Computed values

compound; space group; case; theory; remark; result
amorphous In-Ga-Zn oxide (In:Ga:Zn = 4:2:3); -; O atom (bonded to 2 In and 1 Zn at 1.93 to 2.12 Å), defect-free, quenched sample 4; LAK on r2SCAN geometries; "such values missed their lab check; a learned potential made the glass; the sign means little, as η is near 1"; ¹⁷O C_Q 3.11 MHz
amorphous In2O3; -; "In atom (bonded to 4 O; to 5 O without the defect; 2.39 Å from the defect) at an O vacancy holding one H (charge +1; as H on metal; the missing O was bonded to 3 In; nearest metals In at 1.9 Å, In at 2.3 Å, In at 2.4 Å, In at 3.4 Å and In at 4.0 Å)"; r2SCAN; "such values missed their lab check, which had only other elements; a learned potential made the glass"; "¹¹⁵In C_Q 247 MHz; EFG asymmetry parameter η 0.43"
α-quartz SiO2; P3_221; F substitutional on O paired with an O-site vacancy, lowest-energy configuration for each charge state; r2SCAN; not checked against measurements; "relaxation volume for q = +1, E_F at the VBM -12.9 Å³; defect relaxation volume in charge state +1 at E_F = E_CBM 2.1 Å³; dΔE_f/dε for (001) in-plane biaxial strain (positive in tension), q = +1, ε_F = 0 at the VBM 59 meV/%; rate of change of the formation energy with uniaxial-stress tensile strain along [100], q = +1, Fermi energy at the valence band edge, lowest value over orientations 0 meV/%; strain coefficient of the formation energy (tension positive) for uniaxial loading along [100] with free lateral relaxation, most positive over orientations, charge +1, Fermi level at E_V 56 meV/%"
aqueous Si–N bond cleavage in Si(NH2)2F-NHSiH3 (Si3N4 cluster model) by H2O with the assistance of H2SO4; -; 3 additional explicit water molecules, 1 M preassociated etchant, associative pathway; r2SCAN-D4/SMD//B3LYP-D4; this method missed its lab check; "ΔG(INT7) vs. separated reactants (adduct, 25 °C) -96.7 kJ/mol; Gibbs energy of the eighth intermediate relative to the separated reactants (adduct, 25 °C) -104.8 kJ/mol; Gibbs energy of the ninth transition state relative to the separated reactants (Si-N breaks, 25 °C) -89.5 kJ/mol; ΔG of the product complex vs. separated reactants (25 °C) -130.6 kJ/mol"
W; Pm-3n; interstitial H diffusion, H2 pressure of 1 bar, dilute-solution approximation, neglecting tunneling and compound formation; PBEsol + harmonic transition-state theory on rescaled r2SCAN geometries and vibrations; the same calculation in r2SCAN missed its lab check on activation energies; "base-10 logarithm of the permeability in atoms per meter per second at 100 °C 9.6; base-10 logarithm of the permeability in atoms per meter per second at 400 °C 13.8; base-10 logarithm of the permeability in atoms per meter per second at 800 °C 15.8"
Ta((CH3)3CNH2)N adsorbed on N-terminated ε-TaN(10-11); -; -; optB88-vdW//rev-vdW-DF2; the same calculation in rev-vdW-DF2 missed its lab check; formation energy relative to Ta(s), CH4(g), NH3(g) and H2(g) 0.12 eV
H-transfer step from adsorbed CH2OH to the Mo(321) surface, CH2OH* → CHOH* + H*; -; -; RPBE//rev-vdW-DF2; not checked against measurements; reaction energy relative to isolated adsorbed species, without coadsorbate interactions 0.07 eV
Si; Fd-3m; Al on Si's site at the coherent twin boundary on (111), charge 0, with its carrier, as in a heavily doped crystal, relative to its site in the bulk; HSE06 on r2SCAN geometries (VASP); "not checked against measurements; the cell has little or no gap"; "site energy ΔE in a hexagonal (ABA) stacking environment, 1.2 Å from the central plane of the planar defect -0.068 eV; E_site at d = 2.0 Å from the fault center (cubic layer) -0.060 eV"
RuSi(110) surface; Pm-3m; -; rev-vdW-DF2; not checked against measurements; surface energy σ 1.9 J/m^2
native oxide of molybdenum, modeled as amorphous MoO3 with 4.1 OH per nm²; -; reaction HfCp(NMe2)3 → Hf(C5H5)(NMe2)2* + NMe2* (HfCp(NMe2)3 = (cyclopentadienyl)tris(dimethylamido)hafnium), 1.46 nm² supercell; HSE06-D3(BJ)//r2SCAN+rVV10; "r2SCAN+rVV10 missed its lab check on barriers; a lower path may exist; its electronic state is in doubt; one patch of a glass that a learned potential made; the path was followed in a higher electronic state"; apparent activation energy relative to the separated reactants -0.47 eV
amorphous Si3N4 surface with 4.3 NH2 nm⁻² and 4.3 NH nm⁻²; -; "HfCl4 adsorbed on a full inhibitor layer of pivalic acid (bound by tBuCOOH + NH2* → C5H9O2* + NH3; 3.4 per nm²), 1.16 nm² supercell"; HSE06-D3(BJ)//r2SCAN+rVV10; "not checked against measurements; one patch of a glass that a learned potential made; the slab has a lower form"; E_ads of the molecule (negative = bound) -0.45 eV
gaseous RuEt⁻; -; triplet, anion of: ethylruthenium; ωB97X-D3(BJ); -; centre-to-ligand Ru–C distance 2.034 Å
amorphous In-Ga-Zn-O (In:Ga:Zn = 3:1:1); -; "O atom (neighbours Zn at 1.91 Å (which has 4 O), In at 2.10 Å (6 O), In at 2.14 Å (5 O); 2.8 Å from the defect) at interstitial H (charge -1; as H on metal; nearest metals Zn at 1.7 Å, In at 1.9 Å, Zn at 2.3 Å, In at 2.7 Å and In at 3.3 Å)"; r2SCAN; "such values missed their lab check; a learned potential made the glass; usually not the lowest form at this charge; includes a lasting rearrangement of the glass"; "¹⁷O C_Q 5.06 MHz; EFG asymmetry parameter η 0.74"
the gas-phase reaction ZnMe(SiH3) → Zn(SiH3) + Me; -; -; ωB97M-V//PBE0-D3(BJ); this method missed its lab check; "bond dissociation energy at 298 K (as an enthalpy) 299.0 kJ/mol; G(products) − G(reactants) at 298 K and 1 bar 256 kJ/mol; G(products) − G(reactants) at 500 K and 1 bar 225 kJ/mol; G(products) − G(reactants) at 700 K and 1 bar 194 kJ/mol"
Si_Co antisite 1.9 Å below the Co/Si-terminated CoSi2(110) surface; -; -; r2SCAN+rVV10 on rescaled rev-vdW-DF2 geometries; "the same calculation in rev-vdW-DF2 missed its lab check on pure metals; metastable, as a structure with a displaced host atom lies lower"; "E_f(Si_Co) vs. solid Si and FM bulk Co 1.69 eV; seg. energy (ref. like site at depth 3.8 Å, negative favors this site) -0.17 eV"
Ir atom dissolved interstitially in amorphous HfSiO4; -; charge +1, Fermi level at the gap centre, ⟨lowest-energy site⟩ averaged over the simulation cells; DD-PBE0 on r2SCAN geometries; "not checked against measurements; a learned potential made the glass"; solution energy relative to a free iridium atom -3.23 eV